Relaxed structures from a DFT study of As at the Σ19 (116)[1-10] symmetric tilt grain boundary in bcc Mo

They can include metastable forms and reference structures, such as a clean host or a free molecule. Learned potentials proposed many of the starting structures, and made any amorphous part.

A slab (AsMo107), relaxed in r2SCAN with the first 14 atoms held:
108
Lattice="4.4559 6.867 0 -4.4559 6.867 0 0 0 39.98" pbc="T T F"
Mo -1.113 6.954 18.646
Mo 3.343 6.954 18.646
Mo 1.115 4.88 19.193
Mo 1.115 11.747 19.193
Mo -1.113 2.616 19.312
Mo -1.113 9.483 19.312
Mo 1.115 2.745 20.704
Mo -1.113 4.949 20.741
Mo 1.115 9.612 20.704
Mo -1.113 11.816 20.741
Mo -3.341 7.062 21.288
Mo 1.115 7.062 21.288
Mo -1.113 2.389 22.086
Mo -1.113 9.256 22.086
Mo -1.112 4.123 6.518
Mo 1.183 2.014 6.992
Mo 1.048 8.881 6.992
Mo -1.112 6.505 7.435
Mo 3.343 6.565 7.515
Mo 1.078 4.373 7.857
Mo 1.153 11.24 7.857
Mo -1.112 2.256 8.287
Mo -1.112 9.157 8.292
Mo -3.353 6.994 8.801
Mo 1.129 6.994 8.801
Mo -1.112 11.701 9.325
Mo -1.112 4.829 9.381
Mo 1.116 2.657 9.908
Mo 1.115 9.524 9.908
Mo -1.112 7.35 10.386
Mo 3.343 7.357 10.436
Mo -3.347 5.183 10.908
Mo 1.123 5.183 10.908
Mo -1.112 2.994 11.396
Mo -1.112 9.871 11.39
Mo -3.337 7.697 11.911
Mo 1.112 7.697 11.911
Mo -1.112 5.535 12.432
Mo 3.343 5.54 12.422
Mo 1.115 3.376 12.958
Mo 1.115 10.243 12.958
Mo -1.112 8.065 13.432
Mo 3.343 8.068 13.456
Mo -3.34 5.911 13.981
Mo 1.115 5.911 13.981
Mo -1.113 3.736 14.466
Mo -1.113 10.601 14.468
Mo -3.339 8.425 14.961
Mo 1.114 8.425 14.961
Mo -1.113 6.26 15.507
Mo 3.343 6.258 15.506
Mo 1.115 4.106 16.025
Mo 1.116 10.973 16.025
Mo -1.113 8.763 16.446
Mo -1.113 1.895 16.454
Mo -3.341 6.625 17.093
Mo 1.115 6.624 17.093
Mo -1.113 4.499 17.545
Mo -1.113 11.364 17.545
Mo 1.116 2.257 17.935
Mo 1.115 9.124 17.935
Mo 1.115 4.637 22.432
Mo 1.115 11.504 22.432
Mo -1.113 6.749 22.877
Mo 3.343 6.748 22.873
Mo 1.115 2.022 23.543
Mo 1.115 8.889 23.543
Mo -1.113 4.236 23.959
Mo -1.113 11.105 23.959
Mo -3.341 6.386 24.462
Mo 1.115 6.386 24.462
Mo -1.113 8.549 25.03
Mo 3.343 8.545 25.035
Mo 1.116 3.864 25.512
Mo 1.114 10.731 25.512
Mo -1.113 6.037 26
Mo 3.343 6.037 26.003
Mo -3.34 8.194 26.542
Mo 1.114 8.194 26.542
Mo -1.113 3.503 27.027
Mo -1.113 10.372 27.031
Mo -3.344 5.668 27.545
Mo 1.118 5.668 27.545
Mo -1.113 7.825 28.065
Mo 3.343 7.823 28.085
Mo 1.114 3.125 28.586
Mo 1.115 9.992 28.586
Mo -1.113 5.309 29.078
Mo 3.343 5.305 29.101
Mo -3.343 7.474 29.57
Mo 1.117 7.474 29.57
Mo -1.113 2.788 30.083
Mo -1.113 9.64 30.094
Mo 1.11 4.958 30.602
Mo 1.12 11.825 30.602
Mo -1.113 7.102 31.145
Mo 3.343 7.115 31.175
Mo 1.125 2.406 31.695
Mo 1.105 9.274 31.695
Mo -1.113 4.55 32.14
Mo -1.113 11.44 32.171
Mo -3.302 6.632 32.545
Mo 1.076 6.632 32.545
Mo -1.113 2.246 33.029
Mo -1.113 8.936 33.045
Mo 1.148 4.214 33.523
Mo 1.082 11.08 33.523
As -1.113 10.897 34.797

A slab (Mo108), relaxed in r2SCAN with the first 14 atoms held:
108
Lattice="4.4559 6.867 0 -4.4559 6.867 0 0 0 39.98" pbc="T T F"
Mo -1.113 6.954 18.646
Mo 3.343 6.954 18.646
Mo 1.115 4.88 19.193
Mo 1.115 11.747 19.193
Mo -1.113 2.616 19.312
Mo -1.113 9.483 19.312
Mo 1.115 2.745 20.704
Mo -1.113 4.949 20.741
Mo 1.115 9.612 20.704
Mo -1.113 11.816 20.741
Mo -3.341 7.062 21.288
Mo 1.115 7.062 21.288
Mo -1.113 2.389 22.086
Mo -1.113 9.256 22.086
Mo -1.113 4.131 6.516
Mo 1.182 2.021 6.99
Mo 1.048 8.888 6.99
Mo -1.113 6.512 7.434
Mo 3.343 6.571 7.513
Mo 1.077 4.38 7.855
Mo 1.153 11.247 7.855
Mo -1.113 2.262 8.285
Mo -1.113 9.164 8.29
Mo -3.354 7.001 8.799
Mo 1.128 7.001 8.799
Mo -1.113 11.707 9.324
Mo -1.113 4.836 9.38
Mo 1.116 2.663 9.907
Mo 1.114 9.53 9.907
Mo -1.113 7.356 10.385
Mo 3.343 7.363 10.435
Mo -3.348 5.188 10.907
Mo 1.122 5.188 10.907
Mo -1.113 3 11.395
Mo -1.113 9.876 11.389
Mo -3.337 7.702 11.91
Mo 1.111 7.702 11.91
Mo -1.113 5.54 12.431
Mo 3.343 5.545 12.421
Mo 1.115 3.381 12.957
Mo 1.115 10.248 12.957
Mo -1.113 8.069 13.432
Mo 3.343 8.073 13.455
Mo -3.341 5.915 13.98
Mo 1.115 5.915 13.98
Mo -1.113 3.739 14.465
Mo -1.113 10.605 14.468
Mo -3.34 8.428 14.96
Mo 1.114 8.428 14.96
Mo -1.113 6.263 15.506
Mo 3.343 6.261 15.505
Mo 1.115 4.109 16.025
Mo 1.116 10.976 16.025
Mo -1.113 8.766 16.445
Mo -1.113 1.898 16.453
Mo -3.341 6.627 17.093
Mo 1.115 6.627 17.093
Mo -1.113 4.5 17.544
Mo -1.113 11.366 17.544
Mo 1.116 2.259 17.934
Mo 1.114 9.126 17.934
Mo 1.115 4.637 22.431
Mo 1.115 11.504 22.431
Mo -1.113 6.748 22.874
Mo 3.343 6.75 22.87
Mo 1.115 2.023 23.544
Mo 1.115 8.89 23.544
Mo -1.113 4.238 23.958
Mo -1.113 11.105 23.958
Mo -3.341 6.389 24.462
Mo 1.115 6.389 24.462
Mo -1.113 8.551 25.03
Mo 3.343 8.55 25.037
Mo 1.117 3.867 25.51
Mo 1.113 10.734 25.51
Mo -1.113 6.04 26
Mo 3.343 6.042 25.998
Mo -3.339 8.198 26.541
Mo 1.113 8.198 26.541
Mo -1.113 3.506 27.027
Mo -1.113 10.372 27.032
Mo -3.342 5.672 27.549
Mo 1.116 5.671 27.549
Mo -1.113 7.829 28.067
Mo 3.343 7.827 28.08
Mo 1.112 3.131 28.586
Mo 1.118 9.998 28.586
Mo -1.113 5.314 29.085
Mo 3.343 5.311 29.081
Mo -3.342 7.477 29.571
Mo 1.116 7.477 29.571
Mo -1.113 2.795 30.077
Mo -1.113 9.646 30.098
Mo 1.104 4.972 30.617
Mo 1.126 11.839 30.617
Mo -1.113 7.088 31.155
Mo 3.343 7.136 31.156
Mo 1.116 2.412 31.682
Mo 1.114 9.279 31.682
Mo -1.113 11.488 32.136
Mo -1.113 4.54 32.164
Mo -3.329 6.653 32.533
Mo 1.103 6.653 32.533
Mo -1.113 2.252 33.043
Mo -1.113 8.92 33.163
Mo 1.273 4.129 33.53
Mo 0.957 10.996 33.53
Mo -1.113 10.523 34.827
